According to r2SCAN+rVV10, a-AlHfOxNy (Al:Hf = 57:43, O:N = 95:5) (remark: a learned potential made the glass) has a harmonic heat capacity (100 K) of 0.136 J/(g K), a harmonic heat capacity (150 K) of 0.218 J/(g K), a harmonic heat capacity (200 K) of 0.290 J/(g K), a harmonic heat capacity (250 K) of 0.346 J/(g K), a harmonic heat capacity (300 K) of 0.390 J/(g K) and a harmonic heat capacity (400 K) of 0.448 J/(g K).
According to r2SCAN+rVV10, amorphous Ge18Te44Se38 (remark: a learned potential made the glass) has a harmonic heat capacity (500 K) of 0.247 J/(g K) and a harmonic heat capacity (600 K) of 0.249 J/(g K).
According to r2SCAN+rVV10, amorphous Sb21S79 (remark: a learned potential made the glass) has a harmonic heat capacity (500 K) of 0.471 J/(g K) and a harmonic heat capacity (600 K) of 0.476 J/(g K).
According to r2SCAN+rVV10, a-Si0.43Se0.57 (remark: a learned potential made the glass) has a harmonic heat capacity (100 K) of 0.230 J/(g K), a harmonic heat capacity (150 K) of 0.294 J/(g K), a harmonic heat capacity (200 K) of 0.337 J/(g K), a harmonic heat capacity (250 K) of 0.365 J/(g K), a harmonic heat capacity (300 K) of 0.383 J/(g K) and a harmonic heat capacity (400 K) of 0.404 J/(g K).